Relaxed structures from a DFT study of an extra B atom in amorphous WN

They can include metastable forms, forms that only their symmetry keeps from distorting, and reference structures, such as a clean host or a free molecule. Many lattices were held, and may come from another functional. Learned potentials proposed many of the starting structures, and made any amorphous part.

A cell of the glass with one added B atom (1 B, 56 N and 56 W atoms), relaxed in r2SCAN:
113
Lattice="10.855 -0.295 0.011 -0.2928 10.752 -0.0325 0.0084 -0.0346 11.2535" pbc="T T T"
W 1.89 2.932 0.074
W 8.282 7.676 0.057
N 6.868 9.117 0.316
N 1.229 10.332 0.336
W 4.704 3.602 0.601
N 6.168 2.092 0.843
W 5.439 7.955 0.993
W 10.336 9.235 1.014
N 0.332 2.05 1.122
N 0.662 7.375 1.069
N 3.416 2.028 1.233
N 8.649 3.098 1.328
W 1.066 5.354 1.289
W 6.424 5.637 1.326
W 6.45 0.084 1.396
N 3.521 7.449 1.424
N 8.372 5.919 1.51
W 9.345 1.161 1.859
B 8.302 9.883 1.999
N 8.544 8.458 2.081
N 5.328 4.227 2.425
W 9.895 6.923 2.403
W 3.66 5.633 2.54
W 1.924 7.93 2.499
W 9.497 4.305 2.614
W 7.115 2.606 2.727
N 2.143 4.457 2.839
N 6.136 7.745 2.823
W 0.906 2.883 2.855
N 0.196 9.106 2.916
W 3.847 0.82 2.965
N 3.127 9.605 2.966
N 5.989 0.859 3.249
N 1.812 1.089 3.218
W 5.192 9.51 3.464
W 0.063 0.228 3.806
N 7.973 4.215 3.917
W 0.999 5.85 4
W 7.536 8.173 4.068
W 7.941 0.456 4.18
N 10.685 3.71 4.151
N 4.651 5.858 4.339
N 3.958 2.425 4.408
W 5.197 3.912 4.473
N 1.688 7.785 4.54
N 9.014 9.507 4.462
W 10.507 8.015 4.847
W 2.9 9.379 4.959
N 6.456 9.654 5.082
W 2.332 1.219 5.222
W 8.726 5.832 5.16
W 3.294 6.624 5.386
W 7.614 2.851 5.504
W 10.268 2.256 5.574
N 2.011 5.107 5.606
N 7.218 7.009 5.59
N 0.536 0.841 5.805
N 10.643 6.144 5.788
W 3.063 3.459 6
N 6.256 4.352 6.117
N 8.574 1.116 6.199
W 9.548 10.214 6.23
N 9.143 4.096 6.337
N 3.498 -0.034 6.462
W 5.035 9.604 6.457
N 6.092 1.921 6.585
W 0.431 4.595 6.71
N 0.19 9.233 6.869
W 6.126 6.166 7.016
N 2.438 7.875 7.046
N 4.132 5.734 7.052
W 7.134 0.426 7.609
W 4.494 1.458 7.639
N -0.035 2.684 7.588
N 8.356 9.652 7.714
N 2.103 3.897 7.833
W 0.505 7.357 7.776
N 5.457 8.214 7.764
N 9.329 7.326 7.948
W 6.583 3.41 7.994
W 2.006 9.72 7.959
W 8.572 5.402 8.136
W 3.995 4.218 8.54
N 10.674 5.075 8.491
W 7.536 7.87 8.508
W 1.755 1.962 8.571
W 3.685 7.049 8.571
N 0.688 0.194 8.826
W 10.052 9.077 8.897
N 8.342 3.601 9.034
N 3.333 0.456 9.075
N 5.06 2.671 9.202
W 4.599 9.511 9.262
W 10.261 3.068 9.388
N 6.628 10.32 9.359
W 1.608 5.156 9.505
N 2.732 8.718 9.593
W 6.102 5.926 9.827
N 8.102 6.302 9.841
N 9.344 1.416 9.912
W 5.994 1.197 10.116
N 4.862 7.541 10.203
W 1.28 7.631 10.3
N 3.274 4.163 10.484
N 10.216 7.987 10.552
W 0.188 0.941 10.725
W 8.441 -0.194 10.815
W 7.882 2.728 10.802
N 0.348 4.335 10.931
N 6.499 4.283 11.003
W 3.018 0.549 11.057
W 3.673 6.081 11.137
N 4.62 10.555 11.203

A cell of the glass with one added B atom (1 B, 56 N and 56 W atoms), relaxed in r2SCAN:
113
Lattice="10.855 -0.295 0.011 -0.2928 10.752 -0.0325 0.0084 -0.0346 11.2535" pbc="T T T"
W 1.928 2.932 0.094
W 8.271 7.643 0.078
N 6.886 9.093 0.354
N 1.289 10.349 0.388
W 4.741 3.552 0.573
N 6.213 2.06 0.695
W 5.56 7.776 1.044
W 10.399 9.187 0.953
N 0.365 2.035 1.147
N 0.684 7.386 1.083
W 6.575 0.145 1.318
N 3.459 2.007 1.264
W 1.136 5.344 1.343
W 6.558 5.455 1.343
N 8.705 2.966 1.352
N 8.514 5.808 1.457
N 3.609 7.358 1.503
W 9.319 1.089 1.905
N 8.778 8.452 1.951
W 9.987 6.851 2.445
N 5.336 4.103 2.462
W 1.989 7.891 2.538
W 9.584 4.216 2.596
W 3.737 5.51 2.552
W 7.048 2.722 2.685
W 0.925 2.846 2.884
N 2.139 4.46 2.943
N 0.256 9.128 2.892
N 5.795 8.049 2.997
N 3.259 9.6 3.011
W 3.784 0.868 3.076
N 5.928 1.033 3.08
N 1.755 0.987 3.225
W 7.698 8.123 3.533
W 5.361 9.782 3.687
W 0.072 0.155 3.784
N 7.976 4.326 3.854
W 7.927 0.491 4.056
W 1.048 5.896 4.074
N -0.107 4.025 4.169
N 4.646 5.865 4.368
N 8.878 9.516 4.423
N 3.84 2.371 4.486
W 5.077 3.939 4.598
N 1.704 7.815 4.602
W 10.407 8.014 4.798
W 2.87 9.394 4.908
W 8.698 5.792 5.119
W 2.246 1.108 5.319
N 7.152 6.955 5.258
W 7.577 3.029 5.447
W 3.341 6.671 5.47
N 6.404 10.138 5.504
W 10.363 2.29 5.595
N 2.026 5.165 5.715
N 0.258 0.711 5.752
N 8.635 1.351 5.796
N 10.639 6.201 5.826
W 2.966 3.41 6.089
W 8.078 8.616 6.14
N 6.189 4.46 6.174
N 9.148 4.163 6.332
N 3.491 -0.091 6.506
N 6.154 1.911 6.489
W 4.893 9.462 6.535
B 10.236 10.158 6.616
W 0.424 4.672 6.803
W 6.075 6.387 6.886
N 0.283 9.318 6.896
N 4.147 5.8 7.129
N 2.361 7.831 7.172
W 7.392 0.382 7.258
N 8.987 10.202 7.354
W 4.631 1.365 7.614
N 0.001 2.679 7.58
N 9.018 7.62 7.729
W 0.488 7.394 7.787
N 2.103 3.894 7.905
W 6.652 3.415 7.986
N 5.299 8.184 7.968
W 2.016 9.758 8.041
W 8.485 5.483 8.114
W 4.034 4.199 8.54
N 10.601 5.209 8.55
W 1.785 1.948 8.594
W 3.624 7.041 8.696
W 7.278 8.119 8.728
N 0.761 0.169 8.928
W 10.081 9.09 8.875
N 8.383 3.635 8.999
N 3.363 0.495 9.093
N 6.785 10.221 9.144
N 5.109 2.634 9.165
W 4.515 9.519 9.337
W 10.296 3.099 9.393
W 1.583 5.149 9.538
N 2.687 8.741 9.71
W 6.086 5.95 9.804
N 8.087 6.409 9.767
W 6.113 1.123 9.971
N 9.408 1.461 9.979
N 4.833 7.533 10.31
W 1.263 7.605 10.366
N 3.286 4.125 10.466
N 10.173 7.916 10.525
W 8.47 -0.256 10.757
W 0.225 0.929 10.778
W 7.914 2.709 10.775
N 6.536 4.297 10.94
N 0.374 4.318 10.971
W 3.079 0.552 11.096
W 3.678 6.016 11.189
N 4.699 10.572 11.159

A cell of the glass after its guest was taken out (56 N and 56 W atoms), relaxed in r2SCAN:
112
Lattice="10.855 -0.295 0.011 -0.2928 10.752 -0.0325 0.0084 -0.0346 11.2535" pbc="T T T"
W 1.842 2.927 0.084
W 8.297 7.739 0.091
N 1.24 10.343 0.316
N 6.915 9.169 0.399
W 4.715 3.634 0.552
N 6.167 2.087 0.826
W 5.42 8.044 0.985
W 10.333 9.185 1.005
N 0.295 2.017 1.111
N 0.623 7.431 1.076
N 3.407 2.043 1.233
W 1.065 5.378 1.298
W 6.409 5.663 1.322
W 6.499 0.113 1.414
N 8.674 3.013 1.377
N 3.5 7.482 1.4
N 8.35 5.915 1.49
W 9.291 1.072 1.848
N 8.689 8.463 2.056
N 5.328 4.214 2.414
W 9.87 6.842 2.402
W 3.662 5.627 2.529
W 1.933 7.926 2.51
W 7.07 2.598 2.704
W 9.522 4.236 2.669
W 0.925 2.866 2.777
N 2.144 4.46 2.837
N 6.048 7.729 2.785
N 0.22 9.153 2.938
W 3.843 0.842 3.039
N 3.17 9.594 2.973
N 6.045 0.866 3.256
N 1.781 1.107 3.304
W 5.24 9.572 3.491
W 7.664 8.284 3.73
W 0.028 0.235 3.792
N 7.96 4.256 3.913
W 1.001 5.836 4.024
N 10.717 3.623 4.182
W 8.031 0.472 4.278
N 4.661 5.869 4.325
N 3.925 2.411 4.423
W 5.158 3.932 4.497
N 1.768 7.773 4.571
N 9.141 9.577 4.668
W 10.604 8.032 4.836
W 2.99 9.356 4.963
W 8.766 5.789 5.138
N 6.602 9.625 5.121
W 2.374 1.16 5.347
W 3.332 6.587 5.439
N 7.228 7.006 5.376
W 7.592 2.949 5.491
N 0.493 0.881 5.633
W 10.224 2.155 5.647
N 2.036 5.087 5.615
N -0.16 6.416 5.764
W 3.065 3.421 6.06
N 6.208 4.431 6.138
N 8.559 1.231 6.188
W 8.395 8.497 6.231
N 9.121 4.163 6.36
N 3.614 -0.031 6.457
W 5.114 9.625 6.476
N 6.084 1.977 6.582
W 0.44 4.58 6.71
N 0.298 9.129 6.809
W 6.15 6.285 6.952
N 4.176 5.736 7.105
N 2.495 7.83 7.068
W 7.193 0.499 7.584
N -0.014 2.668 7.598
W 4.503 1.52 7.682
W 0.59 7.333 7.75
N 8.427 9.849 7.669
N 9.174 7.431 7.77
N 5.403 8.242 7.828
N 2.114 3.917 7.859
W 2.033 9.735 7.88
W 6.575 3.451 8.01
W 8.466 5.451 8.153
N 10.627 5.125 8.466
W 1.793 1.956 8.577
W 4.006 4.215 8.59
W 3.687 7.04 8.615
W 7.419 8.117 8.715
W 10.055 9.147 8.699
N 0.732 0.191 8.788
N 3.342 0.468 9.068
N 8.345 3.649 9.076
N 5.085 2.691 9.304
W 4.572 9.548 9.277
N 6.652 10.229 9.337
W 10.274 3.112 9.362
W 1.579 5.174 9.508
N 2.72 8.743 9.562
W 6.102 5.94 9.833
N 8.09 6.423 9.825
N 9.377 1.476 9.949
W 6.027 1.168 10.109
N 4.854 7.56 10.231
W 1.238 7.691 10.262
N 10.2 8.066 10.439
N 3.21 4.171 10.509
W 0.216 0.92 10.667
W 8.464 -0.174 10.814
W 7.893 2.73 10.83
N 0.338 4.365 10.936
N 6.548 4.308 11.026
W 3.038 0.558 11.064
W 3.662 6.076 11.161
N 4.643 10.551 11.204
